First-principles data

| compound | symmetry | case | functional | remark | result |
|---|---|---|---|---|---|
| bare Si(100), with buckled dimers (p(2×2)) | - | band of the torsion of CH3 bonded to N (one mode per cell) at the reacting site after the step Hf(NEtMe)4 → Hf(NEtMe)3* + NEtMe*, 1.2 nm² cell | PBEsol | not checked against measurements; the product may have lower forms; rough, from few k-points | total in-plane IR intensity per cell (both components added) 0.7 km/mol |
| amorphous indium-zinc oxide (1:3 In:Zn) | - | In atom (bonded to 5 O and 1 H; to 6 O without the defect; 1.96 Å from the defect) at an O vacancy holding two H (charge 0; as two H on metals; the missing O was bonded to 1 In and 3 Zn; nearest metals Zn at 2.1 Å, Zn at 2.1 Å, Zn at 2.3 Å, In at 2.3 Å and Zn at 3.2 Å) | r2SCAN | not checked against measurements; a learned potential made the glass; with the core hole its sign may differ | initial-state In 1s core-level binding energy shift relative to the In average in the defect-free film 0.66 eV; In 1s BE shift (initial state only, same atom, defective minus pristine) 0.33 eV |
| bare AlN(10-10) | - | surface Al atom (bonded to 3 N, and to F of the adsorbate; 0.1 Å above the adsorbate-free surface's top heavy atom) beside reacted CF2 (split into CF (on Al and N) and F (on Al)), coverage 1.08 per nm² | PBEsol ΔSCF on r2SCAN+rVV10 geometries | its lab check passed, but had no case like this; other products may be lower | Al 2p3/2 relative binding energy (substrate line set to zero) 0.82 eV |
| amorphous Ga₂O₃ containing one interstitial O₂ molecule | - | at a void-edge site hosting molecular O₂ (S = 1) at q = 0, neither O coordinated to a metal, E_F = E_C, O₂ gas reference | HSE06 | a learned potential made the glass; not checked against measurements, and a related check on crystals missed; without dispersion; one site in one model | charged-state formation energy (q = 0) 0.14 eV; charged-state formation energy (q = -1) -0.02 eV; charged-state formation energy (q = -2) -0.82 eV |
| CO₂ adsorbed on the Si-terminated NbSi₂(101̄2) surface | - | - | r2SCAN+rVV10//rev-vdW-DF2 | the same calculation in rev-vdW-DF2 missed its lab check; the surface itself rearranges; some starts fell apart, so it may be short-lived | ΔE_ads (negative for stable adsorption) -0.64 eV; formation energy relative to H₂O(g), CH₄(g) and H₂(g) 1.68 eV |
| elementary step NH₃* + F* → NH₂* + HF* on Ir(211) | - | - | harmonic transition-state theory on optB88-vdW//rev-vdW-DF2 | the same calculation in rev-vdW-DF2 missed its lab check on barriers; a lower minimum lies just before the saddle | log10 of the site-normalized forward rate constant in s⁻¹ at unit coverages, 200 °C 4.8; log10 of the site-normalized forward rate constant in s⁻¹ at unit coverages, 300 °C 6.2; log10 of the site-normalized forward rate constant in s⁻¹ at unit coverages, 400 °C 7.1 |
| wurtzite AlN co-doped with Zn (16.7% of cation sites) and Ge (16.7% of cation sites) | - | fully relaxed Al₃₂Zn₈Ge₈N₄₈ supercell, one special quasi-random structure | PBEsol | - | longitudinal acoustic velocity along c (open circuit) 9.35 km s⁻¹ |
| bare Mo(110) surface | - | reaction MoOF4 → MoOF4* (between the inhibitors) at a full inhibitor layer of butanethiol (bound by BuSH → C4H9S* + ½ H2; 5.9 per nm²), less one molecule per cell,, cell footprint 1.54 nm² | r2SCAN+rVV10 | not checked against measurements; the adsorbed precursor is ionized, so this holds only at about one per cell; the inhibitors move aside, over an unknown barrier; the top may be a constrained point on the way into the layer | activation barrier from the adsorbed state 0.31 eV |
| Sn(HO₂)₃(OH)₃²⁻ (aq) | - | octahedral, singlet, ligand bound by 3 O, protonated at O ×3; ligand, in any protonation state: peroxide | B3LYP-D4/C-PCM with no outer waters | - | min. Sn–O bond length (ligand O) 2.120 Å; longest bond length from Sn to the ligand's O 2.163 Å; min. bond length (Sn-OH) 2.044 Å; largest Sn–O(hydroxido) bond distance 2.077 Å |
| amorphous Ga-Zn oxide (Ga:Zn = 1:2) | - | O atom (bonded to 1 Ga and 2 Zn; 3.57 Å from the defect) at interstitial H (charge -1; as a hydroxyl; nearest metals Ga at 2.3 Å, Zn at 2.4 Å, Ga at 2.7 Å, Ga at 2.8 Å and Zn at 2.9 Å) | LAK on r2SCAN geometries | such values missed their lab check; a learned potential made the glass; metals trap two of the electrons, and in HSE06 such forms are almost never as stable as charge +1 | ¹⁷O quadrupole coupling C_Q (eQV_zz/h) 4.08 MHz |
| AlRu | Pm3̄m | stretched along [111] with all other stress components relaxed to a constant 8 GPa hydrostatic pressure, stress and strain in excess of their hydrostatic values | r2SCAN | not checked against measurements; run without spin, though a magnetic state lies lower at the highest stress; approximate; only a few wavevectors were tested | soft-phonon-limited theoretical strength (true stress) 27.2 GPa; tensile engineering strain at first instability 13.9 % |
| ZrN | Fm-3m | Zn migration by the vacancy mechanism, on N's site, paired with a vacancy of N, rich limits set by the pure elements or spontaneous vacancies, ignoring other compounds | optB86b-vdW on r2SCAN geometries | the same calculation in r2SCAN missed its lab check; diffusion in real samples may be far faster | activation energy of diffusion with equilibrium vacancies, Zr-rich 2.93 eV; activation energy of diffusion with equilibrium vacancies, N-rich 5.75 eV |
| (Y, Ta)-codoped t-Hf₀.₅Zr₀.₅O₂ (P42/nmc) with dopants on 6.25% and 6.25% of cation sites, respectively | - | fully relaxed Hf₁₄Zr₁₄Y₂Ta₂O₆₄ supercell, one special quasi-random structure | r2SCAN+rVV10 | - | effective coordination of Y atoms 7.7; d_mean(Y), bond length 2.307 Å; effective coordination of Hf atoms 6.5; d_mean(Hf), bond length 2.133 Å; effective coordination of Zr atoms 6.7; d_mean(Zr), bond length 2.154 Å |
| a 3-atom Cu cluster on Co(0001) | - | lowest form found, unreacted with the surface | r2SCAN+rVV10 | this method missed its lab check | average adatom–adatom binding energy per atom of the cluster, isolated-adatom reference (positive = attractive) 0.24 eV; binding energy of one atom to the rest of the adsorbed cluster, relative to an isolated adatom (positive if bound) 0.49 eV; E/atom above the bulk metal 0.52 eV; energy released per atom on forming the adsorbed cluster from free gas-phase atoms (positive if exothermic) 3.61 eV |
| NiAl | Pm-3m | step along [011] on the Al-ended (100) surface, unreconstructed, one layer high, from the vicinal (3 -1 1) surface with terraces 6.1 Å wide, second lowest-energy edge termination in PBEsol at midway chemical potentials, whose least coordinated atom is Al with 6 neighbours, stoichiometric | RPBE on rescaled PBEsol geometries | rough, as it depends on the slab's thickness; such dipoles came out smaller than the few measured ones | electric dipole moment of one repeat length of step (positive for work function change ΔΦ < 0) 0.009 D |
| amorphous InGaZnO₄ with an amorphous SiO₂ overlayer (model #2) | - | In atom (bonded to 4 O at 2.12 to 2.36 Å and 1 Si at 2.65 Å; 1.9 Å from the defect's centre; 1.1 Å into the amorphous InGaZnO4 from the interface) at an O vacancy (charge 0; 0.4 Å into the amorphous SiO2 from the interface) in a stack | HSE06 | one small model of the interface; includes a wider rearrangement of the stack | IAO partial charge on In in the ground state 0.84 e |
| sinoite (Si₂ON₂) | - | Cr in an interstitial position (Crᵢ) | r2SCAN with HSE06 band edges | a lower state may be missing; an unsure finite-size correction | zero-phonon line energy E_ZPL for capture of an electron by the defect with charge +2 4.46 eV; relaxation energy for electron capture in charge state +2 1.47 eV; mean phonon energy ħω for electron capture at q = +2 61 meV; lower-bound Huang-Rhys factor for capture of an electron by the defect with charge +2 24.2; classical nonradiative multiphonon (NMP) barrier for electron capture in charge state +2 1.52 eV; FWHM at room temperature of the luminescence from electron capture by a centre of charge +2 0.77 eV |
| hydroxylated α-cristobalite SiO₂(101) (single silanols, 4.9 OH/nm²) | - | band of the bend of CH bonded to two C and Hf (the 5th highest in wavenumber of 5 such; 2 modes per cell) at the reacting site after the step O-H* + Hf(MeCp)2Me(OMe) → O-Hf(MeCp)2(OMe)* + CH4, cell covering 1.6 square nanometres | PBEsol | not checked against measurements; the product may have lower forms | surface-normal component of the infrared intensity per cell 4.9 km/mol |
| amorphous In-Ga-Zn oxide (In:Ga:Zn = 3:2:1) | - | O atom (bonded to 1 In, 1 Ga and 1 Zn at 1.85 to 2.16 Å) (the higher in coupling of 2 such), defect-free, quenched sample 1 | LAK on r2SCAN geometries | such values missed their lab check; a learned potential made the glass | ¹⁷O quadrupole coupling C_Q (eQV_zz/h) 5.39 MHz |
| the gas-phase protolysis TaF5 + HI → TaF4I + HF | - | - | ωB97X-D3(BJ) | - | activation entropy at 298 K and 1 bar relative to the separated reactants on the singlet surface -140.0 J/(mol K); zero-point energy of the singlet transition state relative to the separated reactants -0.2 kJ/mol |
| an α-In2Se3-type monolayer of In2Se3 | - | at -2% biaxial strain, uniform polarization reversal at fixed lattice | HSE06 on r2SCAN+rVV10 geometries | not checked against measurements; rough at this method's coarser settings; not at this method's own saddle | switching barrier 38.37 meV per 5-atom cell |
| decomposition COOH* → CO₂* + H* over Si-terminated IrSi(011), indexed with b < a < c | - | - | RPBE//rev-vdW-DF2 | - | activation energy from the adsorbed reactant 0.79 eV |
| formation of SiCl₃* and Me-amd* from SiCl₃N(C(CH₃)(NCH₃))(CH₃)* on the Si-terminated (011) facet of RhSi in the MnP structure (indexed with b < a < c) | - | Me-amd: N,N'-dimethylacetamidinate | harmonic transition-state theory on rev-vdW-DF2 | this method missed its lab check on barriers; a lower, chelated state may have been missed; a lower path, on which other bonds change too, may exist; only an estimate, as no saddle converged | log10 of the rate constant of the forward reaction in s⁻¹ at 200 °C -0.5; log10 of the rate constant of the forward reaction in s⁻¹ at 300 °C 2.1; log10 of the rate constant of the forward reaction in s⁻¹ at 400 °C 4.0 |
| InP | F-43m | antiphase boundary on (110), after sliding sideways from the ideal structure, under 3% tensile strain along the plane's normal, counting the work against that constant stress | HSE06 on r2SCAN geometries | not checked against measurements | fault energy per unit area 466 mJ/m² |
| AlH(CH₂CHCH₂)(a) → Al(CH₂CHCH₂)(a) + H(a) on CoAl(110)-Al/Co | - | - | harmonic transition-state theory on optB88-vdW//rev-vdW-DF2 | the same calculation in rev-vdW-DF2 missed its lab check on barriers | log10 of the rate constant of the forward reaction in s⁻¹ at 200 °C 12.8; log10 of the rate constant of the forward reaction in s⁻¹ at 300 °C 12.9; log10 of the rate constant of the forward reaction in s⁻¹ at 400 °C 13.0; log10(k_rev/s⁻¹) at 300 °C, per site at unit coverages 8.7 |
| BaCd | Pm-3m | r2SCAN structure | r2SCAN + Boltzmann transport with a constant relaxation time | this method missed its lab check on Hall coefficients for a constant mean free path | 295 K ordinary Hall coeff. (low field, − for electrons, + for holes) -0.048 ×10⁻¹⁰ m³/C |
| Si0.5Ge0.5(100), with OH on each dimer's Si and H on its Ge, on alternate sides of the row | - | reaction O-H* + HfCl4 → O-HfCl3* + HCl (first ligand exchange), 1.22 nm² cell | HSE06-D3(BJ)//r2SCAN+rVV10 | r2SCAN+rVV10 missed its lab check on barriers; one random arrangement of the alloy | activation energy from the adsorbed state 0.76 eV; transition state energy with respect to the isolated reactants -0.58 eV; E_b,rev referenced to the adsorbed products 0.42 eV; overall kinetic barrier for reaction and desorption (largest cumulative climb between any state and a later one) 0.78 eV |
| polar o-Hf₀.₅Zr₀.₅O₂ with 6.25% of the cations replaced by Al and 1.56% of the O sites left vacant as compensation | - | (001)-oriented film at 0% biaxial strain, single Hf₁₅Zr₁₅Al₂O₆₃ special quasirandom structure | r2SCAN+rVV10 | not checked against measurements | cell parameter a 5.240 Å; unit-cell edge b 5.019 Å; unit-cell edge c 5.052 Å |
| formation of RhH(SiHCl₂)Cl(PF₃)₂ from RhCl(PF₃)₂ and SiH₂Cl₂ by gas-phase oxidative addition | - | - | PW6B95-D3(BJ)//ωB97X-D3(BJ) | the same calculation in ωB97M-V missed its lab check on transition metals' reaction enthalpies | enthalpy change of the reaction at 298 K -93.1 kJ/mol |
| beta-Si3N4 | P63/m | interstitial Ag, charge -1, atom: N with 3 Si at 1.72 to 1.83 Å, 4.3 Å from the defect | PBEsol ΔSCF on r2SCAN geometries | such values missed their lab check | N 1s XPS chemical shift vs. the equivalent site in the defect-free crystal -0.78 eV; ΔE_B(N 1s) relative to the perfect-crystal N site average -1.07 eV |
| gas-phase dissociation IrMeF → IrF + CH3 | - | - | B2GP-PLYP-D3(BJ)//ωB97X-D3(BJ) | not checked against measurements; includes a large, rough spin-orbit shift; a ground state's spin is unsure | D_0 2.86 eV |
| bare amorphous HfO2 | - | reaction Hf(acnac)2* + Hacnac(g) → Hf(acnac)3* + H* (on O) (acnac = 4-iminopent-2-en-2-olate) at a top Hf atom (originally bonded to 5 O), 1.19 nm² cell | rev-vdW-DF2//r2SCAN+rVV10 | not checked against measurements; a state may be metastable; crowded by its periodic images; one patch of a glass that a learned potential made | energy of reaction for ligand uptake -1.21 eV |